DFT results

Crystal & Symmetry & Method & Enthalpy of formation [eV/atom] \\
\hline
Al3 Ga2 Mg3 Zn1 & P-62m, no. 189 & r2SCAN+SOC & -0.12 \\
Ge1 Ru5 & P-3m1, no. 164 & PET-OMat-S (machine-learned potential) & 0.24 \\
Al1 Au1 Ta2 & I4/mmm, no. 139 & hybrid DFT (HSE06) & -0.28 \\
Au4 Ca1 Sb1 & F-43m, no. 216 & DFT-PBEsol & -0.41 \\